When a sheet of CdTeMoO6 (+3% uniaxial strain in its plane, at right angles to a shortest lattice vector) is calculated with LDA, the electron affinity is 4.99 eV.
We ran PBEsol on a sheet of ordered In0.5Ga0.5S (remark: doubtful) and found that its electron affinity is 4.54 eV.
When a sheet of BiSb3Se3Te3 is calculated with rVV10 (remark: doubtful), the electron affinity is 4.78 eV.
We ran PBEsol on a sheet of WMoSe4 and found that its electron affinity is 5.02 eV.